DFT results

a slab model of the orthorhombic Pca21 HfO2 (111) surface (free-standing, 5 cation layers) (polar along c, 1 N_O (positive face) and 1 F_O (negative face) per 45 Å² surface cell) was studied in r²SCAN+rVV10 (remark: not checked against measurements), where its in-plane surface stress τ in the direction of the 7.11 Å cell vector (positive in tension) equals 3.98 N/m, its surface stress perpendicular to the 7.11 Å cell edge (tensile positive) equals 3.74 N/m and its magnitude of the surface shear stress along the 7.11 Å cell edge equals 0.21 N/m.